DFT results

According to PET-OMAD-S (machine-learned potential), Mg2Hg2SSe3 [P3m1, #156] (ε_biax = -3% in the (10-10) plane, all other strains zero) (remark: without LO-TO splitting) has a highest optical phonon frequency at Γ of 364 cm^-1. At the vdW-DF3-opt1 level, SrMg2PAs [P3m1] (remark: without LO-TO splitting) shows a highest optical phonon frequency at Γ of 294 cm^-1. According to DFT-r2SCAN, Pd7Ga [Fm-3m, #225] (lattice fixed to that of Pd7Sn) (remark: without LO-TO splitting) has a highest optical phonon frequency at Γ of 215 cm^-1. At the SevenNet-l3i5 (machine-learned potential) level, Ba4As2ClBr [P2/m, #10] (remark: without LO-TO splitting) shows a highest optical phonon frequency at Γ of 161 cm^-1. At the DFT-r2SCAN level, TiPd2 [I4/mmm, #139] (+1% uniaxial deformation along [100]) (remark: without LO-TO splitting) shows a highest optical phonon frequency at Γ of 211 cm^-1. According to EAM (force field), ZrNiCuAl [F-43m, #216] (ε_biax = +1.5% in the (001) plane, all other strains zero) (remark: without LO-TO splitting) has a highest optical phonon frequency at Γ of 231 cm^-1. According to DFT-r2SCAN, Zr2Se [P-3m1, #164] (lattice fixed to that of Zr2S) (remark: without LO-TO splitting) has a highest optical phonon frequency at Γ of 275 cm^-1. At the DFT-PBEsol level, TaHfVN3 [P-6] (remark: without LO-TO splitting) shows a highest optical phonon frequency at Γ of 714 cm^-1. At the DFT-r2SCAN level, TiPdGe [P-62m] (+3.6% biaxial strain in the (0001) plane, other dimensions held) (remark: without LO-TO splitting) shows a highest optical phonon frequency at Γ of 222 cm^-1. At the DFT-HSE06 level, Fe3PbSb2 [P-6m2, #187] (remark: without LO-TO splitting) shows a highest optical phonon frequency at Γ of 238 cm^-1. At the DFT-HSE06 level, Ti2AgPdGa2 [P-6m2, #187] (pressure: 12 GPa) (remark: without LO-TO splitting) shows a highest optical phonon frequency at Γ of 309 cm^-1. At the DFT (LDA) level, AsSeCl [P3m1, #156] (remark: without LO-TO splitting) shows a highest optical phonon frequency at Γ of 281 cm^-1. At the PET-OMat-S (machine-learned potential) level, rubidium selenide [Fdd2, #43] (remark: without LO-TO splitting) shows a highest optical phonon frequency at Γ of 108 cm^-1. At the MACE-MPA-0+D3(BJ) (machine-learned potential) level, AgAl2S3I [Cm, #8] (lattice fixed to that of AgGa2S3I) (remark: without LO-TO splitting) shows a highest optical phonon frequency at Γ of 448 cm^-1. At the DFT-PBEsol level, Cs2Cd2SnTe4 [C2/m, #12] (-1% uniaxial deformation along [100]) (remark: without LO-TO splitting) shows a highest optical phonon frequency at Γ of 160 cm^-1. At the PET-MAD-S 1.6 (machine-learned potential) level, WPd2Ag [P4/mmm] (remark: without LO-TO splitting) shows a highest optical phonon frequency at Γ of 216 cm^-1.